First-principles data

CH₂CO* → CH₂* + CO* on Ru(0001) by rev-vdW-DF2 (remark: this method missed its lab check; no saddle, as the path falls straight to the products) => barrier along the proposed path, relative to the adsorbed reactant 0.41 eV, barrier along the proposed path, relative to the gas-phase reactant -1.67 eV
elementary step MoOCl₄* → MoOCl₃* + Cl* on O-covered Mo(110) with 6.2 preadsorbed O atoms per nm², 1.12 nm² cell by rev-vdW-DF2 (remark: this method missed its lab check on clean surfaces' barriers; an adsorbed state may be short-lived; it may split as it lands; no saddle, as the path falls straight to the products) => barrier along the proposed path, relative to the adsorbed reactant 0.13 eV
the reaction CH3CCH* → CH2CCH* + H* on Si-terminated PtSi(011) (axes b < a < c) by rev-vdW-DF2 (remark: this method missed its lab check; no saddle, as the path falls straight to the products) => barrier along the proposed path, relative to the adsorbed reactant 1.48 eV, barrier along the proposed path, relative to the gas-phase reactant -0.76 eV
reaction TiHCpCl2* → TiCpCl2* + H* on Al-terminated γ-TiAl(110) by rev-vdW-DF2 (remark: this method missed its lab check; no saddle was found on the path) => barrier along the proposed path, relative to the adsorbed reactant 0.01 eV
reaction Ta((CH3)3CN)(N(CH3)2)2N* → Ta((CH3)3CN)(N(CH3)2)2* + N* on N-terminated ε-TaN(10-11) by RPBE//rev-vdW-DF2 (remark: no saddle was found on the path) => barrier along the proposed path, relative to the adsorbed reactant 1.00 eV
reaction Al(CH3CH(CH2)CH3)2(CH2CHCH2)* → Al(CH3CH(CH2)CH3)2* + CH2CHCH2* on Al/Co-terminated CoAl(110) by optB88-vdW//rev-vdW-DF2 (remark: the same calculation in rev-vdW-DF2 missed its lab check; a bond is so stretched that an adsorbate may be little more than its pieces; the program warned about an electronic state; no saddle, as the path falls straight to the products) => barrier along the proposed path, relative to the adsorbed reactant 0.07 eV
reaction CH2C* → CH2* + C* on Si-terminated hexagonal MoSi2(10-11) by optB88-vdW//rev-vdW-DF2 (remark: the same calculation in rev-vdW-DF2 missed its lab check; no saddle was found on the path) => barrier along the proposed path, relative to the adsorbed reactant 1.53 eV
the reaction AlH2(Cp)* → AlH2* + (Cp)* on Al/Ni-terminated NiAl(110) by r2SCAN+rVV10//rev-vdW-DF2 (remark: the same calculation in rev-vdW-DF2 missed its lab check; no saddle was found on the path) => barrier along the proposed path, relative to the adsorbed reactant 0.66 eV, barrier along the proposed path, relative to the gas-phase reactant -1.86 eV
the reaction Al(C2H5)(hfac)* → Al(C2H5)* + hfac* on Al-terminated θ-CuAl2(001), hfac: hexafluoroacetylacetonate by r2SCAN+rVV10//rev-vdW-DF2 (remark: the same calculation in rev-vdW-DF2 missed its lab check; no saddle was found on the path) => barrier along the proposed path, relative to the adsorbed reactant 1.21 eV
the reaction SiH2I2* → SiHI2* + H* on Co/Si-terminated CoSi2(110) by RPBE//rev-vdW-DF2 (remark: it probably has a faster way to split; no saddle was found on the path) => barrier along the proposed path, relative to the adsorbed reactant 0.06 eV, barrier along the proposed path, relative to the gas-phase reactant 0.09 eV
the reaction cyclo[CH(SiH2)CHCHCHCH]* → (Cp)* + SiH2* on Ni-terminated δ-Ni2Si(100) (axes b < a < c) by RPBE//rev-vdW-DF2 (remark: no saddle, as the path falls straight to the products) => barrier along the proposed path, relative to the adsorbed reactant 0.62 eV
Rh(CH₂CHCH₂)(CO)* → Rh(CO)* + CH₂CHCH₂* on Rh(211) by rev-vdW-DF2 (remark: this method missed its lab check; no saddle, and the path may rise further) => barrier along the proposed path, relative to the adsorbed reactant 0.04 eV
reaction Ti(NH2)CpCl2* → Ti(HCl)Cp(NH)Cl* on N/Ti-terminated TiN(100) by rev-vdW-DF2 (remark: this method missed its lab check; no saddle, and the path may rise further; the top lies below the separated reactants or products) => barrier along the proposed path, relative to the adsorbed reactant 2.38 eV
the reaction HCl* → Cl* + H* on Al-terminated RuAl(100) by rev-vdW-DF2 (remark: this method missed its lab check; no saddle was found on the path) => barrier along the proposed path, relative to the adsorbed reactant 0.15 eV, barrier along the proposed path, relative to the gas-phase reactant -0.14 eV
decomposition of *SiH₂N(CH₃)₂ to *N(CH₃)₂ and *SiH₂ over ScSi(010) terminated by both Sc and Si (lattice constants c < a < b) by optB88-vdW//rev-vdW-DF2 (remark: the same calculation in rev-vdW-DF2 missed its lab check; the program warned about an electronic state; no saddle, as the path falls straight to the products) => barrier along the proposed path, relative to the adsorbed reactant 0.26 eV
reaction SiN(C(CH3)(NCH3))(CH3)* → Me-amd* + Si* on Co/Si-terminated CoSi(100), Me-amd: N,N'-dimethylacetamidinate by r2SCAN+rVV10//rev-vdW-DF2 (remark: the same calculation in rev-vdW-DF2 missed its lab check; no saddle, as the path falls straight to the products; the slab's lower magnetic state isn't used) => barrier along the proposed path, relative to the adsorbed reactant 0.08 eV
Al(CH₃)₃Br* → Al(CH₃)₃* + Br* on W(110) by RPBE//rev-vdW-DF2 (remark: a bond is so stretched that an adsorbate may be little more than its pieces; no saddle, as the path falls straight to the products; further bonds break past the saddle) => barrier along the proposed path, relative to the adsorbed reactant 0.21 eV
Ti–ligand bond scission in Ti(CH₃C(CH₂)CH₃)F₃* giving TiF₃* + CH₃C(CH₂)CH₃* over Al-terminated Al₃Ti(110) by rev-vdW-DF2 (remark: this method missed its lab check; no saddle was found on the path) => barrier along the proposed path, relative to the adsorbed reactant 0.68 eV
the reaction CH2OH* → CHOH* + H* on Ir(211) by optB88-vdW//rev-vdW-DF2 (remark: the same calculation in rev-vdW-DF2 missed its lab check; no saddle, as the path falls straight to the products) => barrier along the proposed path, relative to the adsorbed reactant 0.25 eV
surface reaction Ni(cyclo[CCHCHCHCH])(ads) → Ni(ads) + cyclo[CCHCHCHCH](ads) on NiSi₂(111) (Si termination) by RPBE//rev-vdW-DF2 (remark: no saddle was found on the path) => barrier along the proposed path, relative to the adsorbed reactant 0.76 eV
Al(CH₃)Br₂* → AlBr₂* + CH₃* on Al-terminated Al₃Ta(110) by optB88-vdW//rev-vdW-DF2 (remark: the same calculation in rev-vdW-DF2 missed its lab check; no saddle, and the path may rise further; the top lies below the separated reactants or products) => barrier along the proposed path, relative to the adsorbed reactant 0.43 eV, barrier along the proposed path, relative to the gas-phase reactant -1.64 eV
reaction of adsorbed Mo(NH)F₂ to form adsorbed Mo(HF)NF at the molybdenum/nitrogen-terminated (001) face of beta-phase Mo₂N by rev-vdW-DF2 (remark: this method missed its lab check; no saddle, and the path may rise further; the top lies below the separated reactants or products) => barrier along the proposed path, relative to the adsorbed reactant 1.58 eV
SiH* dissociation to H* and Si* on Si-terminated IrSi(011) (indexed with b < a < c) by rev-vdW-DF2 (remark: this method missed its lab check; no saddle, as the path falls straight to the products) => barrier along the proposed path, relative to the adsorbed reactant 0.27 eV
SiH₂CH₂CHCH₂* → CH₂CHCH₂* + SiH₂* on Si-terminated RhSi(011) (MnP type, lattice parameters b < a < c) by r2SCAN+rVV10//rev-vdW-DF2 (remark: the same calculation in rev-vdW-DF2 missed its lab check; no saddle, as the path falls straight to the products) => barrier along the proposed path, relative to the adsorbed reactant 0.49 eV
elementary step SiI₂OH* + * → SiI₂* + OH* on tetragonal WSi₂(112) with Si termination by r2SCAN+rVV10//rev-vdW-DF2 (remark: the same calculation in rev-vdW-DF2 missed its lab check; no saddle, as the path falls straight to the products) => barrier along the proposed path, relative to the adsorbed reactant 0.08 eV
reaction Ru(Me-amd)2(CO)2* → Ru(Me-amd)2(CO)* + CO* on Ru/Si-terminated CsCl-type RuSi(110), Me-amd: N,N'-dimethylacetamidinate by r2SCAN+rVV10//rev-vdW-DF2 (remark: the same calculation in rev-vdW-DF2 missed its lab check; no saddle, as the path falls straight to the products; the top lies below the separated reactants or products) => barrier along the proposed path, relative to the adsorbed reactant -0.13 eV, barrier along the proposed path, relative to the gas-phase reactant -1.29 eV
reaction Si2H6* → 2 SiH3* on Si-terminated C54-TiSi2(111) by rev-vdW-DF2 (remark: this method missed its lab check; no saddle, as the path falls straight to the products) => barrier along the proposed path, relative to the adsorbed reactant 0.25 eV, barrier along the proposed path, relative to the gas-phase reactant -0.33 eV
reaction SiH2I2* → SiHI2* + H* on Si-terminated ZrSi2(021) (axes c < a < b) by rev-vdW-DF2 (remark: this method missed its lab check; no saddle, as the path falls straight to the products; further bonds break past the saddle) => barrier along the proposed path, relative to the adsorbed reactant 0.07 eV, barrier along the proposed path, relative to the gas-phase reactant -0.63 eV
the reaction SiFI2* → SiI2* + F* on Ni/Si-terminated NiSi(111) by RPBE//rev-vdW-DF2 (remark: no saddle was found on the path) => barrier along the proposed path, relative to the adsorbed reactant 0.41 eV